Q: What does RPBE//rev-vdW-DF2 give for the reaction Al(CH3)3* → Al(CH3)2* + CH3* on Al/Co-terminated CoAl(110) (remark: it probably has a faster way to split; DFT didn't follow the whole path)?
A: The transition-state energy relative to the adsorbed reactant is 0.09 eV and the apparent activation energy relative to the gas-phase reactant is -0.09 eV.

Task: estimate the r2SCAN+rVV10 result for a substrate-free HfO2 film 8 cation layers thick, cut parallel to the (-101) plane of the monoclinic P21/c crystal (1 O adsorbed as peroxide per 35 Å² cell on each surface) (remark: not checked against measurements; the k-mesh can miss a band edge).
Answer: Eea relative to the bulk conduction-band edge (mean of both sides) 3.81 eV

Q: What does r2SCAN+rVV10 give for tetragonal P42/nmc Hf0.5Zr0.5O2 with Si substituting 6.25% of the cations (epitaxially strained to the (111) plane of the polar phase at -1% biaxial strain, in its own lowest-energy orientation, single Hf15Zr15Si2O64 SQS) (remark: the tetragonal cell is distorted, and is tetragonal only on average)?
A: The Born effective charge Z* of Si (average) is 3.91 e, the Born effective charge Z* of Hf (average) is 5.23 e, the Born effective charge Z* of Zr (average) is 5.31 e and the Born effective charge Z* of O (average) is -2.59 e.

Q: What does PBEsol ΔSCF on r2SCAN+rVV10 geometries give for a Si atom (in ClSi; bonded to Cl, and to 3 Ir of the surface) of reacted SiH3Cl (split into ClSi (on Ir) and 3 × H (on Ir)) on bare (111)-oriented iridium surface (coverage 0.98 × 10¹⁴ cm⁻²) (remark: not checked against measurements; other products may be lower)?
A: The ΔBE(Si 2p3/2) vs. Si bonded to 3 H and Cl in SiH3Cl(g) (adsorbate-free surface work function added) is -1.93 eV.

Q: What does HSE06 give for interstitial Ti in ferroelectric LiTaO3 in R3c (remark: the guest may have taken a host atom's site)?
A: The shortest Ti–O separation, defect charge +4 is 1.89 Å, the shortest Ti–O separation, defect charge +3 is 2.00 Å, the shortest Ti–O separation, defect charge +1 is 2.08 Å and the shortest Ti–O separation, defect charge 0 is 2.05 Å.

Q: What does r2SCAN+rVV10 give for one Zn atom on free-standing monolayer 1H-WSe2 with two neighbouring Se vacancies in the upper face (at its deepest site)?
A: The height relative to the layer mid-plane (negative below) is 1.69 Å, the q_Bader(Zn) is 0.21 e, the Hirshfeld atomic spin moment, Zn is 0.22 μB, the total magnetic moment is 2 μB and the shortest zinc–tungsten distance is 2.60 Å.

Task: estimate the optB86b-vdW result for a 5-layer stack of WSe2 in AbA BcB AbA BcB AbA stacking (sites lettered from the bottom, anions in capitals) (remark: not checked against measurements).
Answer: computed band-gap energy 1.09 eV

Task: estimate the r2SCAN+rVV10 result for the reaction WCl5 → WCl4* + Cl* on Co (0001), bare (0.84 nm² surface unit cell) (remark: not checked against measurements; its electronic state is in doubt).
Answer: reaction energy to the adsorbed products relative to the separated reactants (annealed surface) -4.63 eV

Q: What does HSE06 (relaxed in HSE06) give for V_O in low-density a-InGaZnO4 (5.53 g/cm³) (mean over samples) (remark: a learned potential made the glass; not checked against measurements)?
A: The effective long-range hopping barrier with the deepest site as energy zero, charge +2 is 1.43 eV.

Q: What does ωB97X-D3(BJ) give for gaseous IrCp(C2H4)(CO)⁻ (doublet, anion of: carbonyl(cyclopentadienyl)(ethylene)iridium) (remark: the ion is at best metastable)?
A: The Hirshfeld spin population on the ethylene ligand is 0.01 and the spin population (Hirshfeld) of coordinated CO is 0.58.

Q: What does B2GP-PLYP-D3(BJ)//ωB97X-D3(BJ) give for gaseous WH (name: tungsten monohydride) (remark: not checked against measurements; includes a large, rough spin-orbit shift; spin-contaminated)?
A: The vertical electron affinity EA_v is 0.83 eV, the electron affinity (adiabatic) is 0.84 eV and the vertical detachment energy of the anion is 0.86 eV.

Q: What does r2SCAN+rVV10 give for the reaction benzotriazole → C6H4N3* + H* (by N-H scission, opening one of the surface's Si-O bonds) on methylated amorphous SiO2 (a model of SiOCH), with 2.8 Si-CH3 and 1.4 OH per nm² (1.45 nm² cell) (remark: this method missed its lab check on barriers; one patch of a glass that a learned potential made; the slab may have a lower form)?
A: The ETS − EIS, with the adsorbed state as initial state (IS) is 1.89 eV and the ΔE‡ relative to the separated reactants is 0.94 eV.

Q: What does rev-vdW-DF2 give for PF2O* → PF2* + O* on Mo(110) (remark: not checked against measurements)?
A: The ΔE_rxn (species adsorbed separately) is -0.83 eV.

Task: estimate the PBEsol ΔSCF on r2SCAN geometries result for Ga on Sn's site in rutile SnO2 in P42/mnm (charge -1, atom: Sn with 6 O at 2.05 to 2.09 Å, 3.1 Å from the defect) (remark: such values missed their lab check, which had only other elements).
Answer: Sn 3d core-electron binding energy shift (ΔCEBE) relative to the pristine lattice -0.42 eV

Task: estimate the PBEsol result for a 3-atom Au cluster on Al(111) (lowest form found, unreacted with the surface) (remark: the same calculation in r2SCAN+rVV10 missed its lab check).
Answer: average adatom–adatom binding energy per atom of the cluster, isolated-adatom reference (positive = attractive) 0.14 eV, adatom detachment energy (one atom, final state an isolated adatom) 0.22 eV, energy per atom relative to the bulk metal -0.18 eV and Eb/n relative to isolated gas-phase atoms (positive = bound) 3.91 eV

Task: estimate the r2SCAN result for the interface between two C49 ZrSi2(001) slabs with 2.4 interfacial O atoms per nm² (layers listed bottom to top, close-packed directions aligned) (remark: an idealized interface).
Answer: average Bader charge per O atom in the interlayer -1.64 e, min. O-Si interatomic distance, d_min 1.63 Å and min. O-Zr interatomic distance, d_min 2.10 Å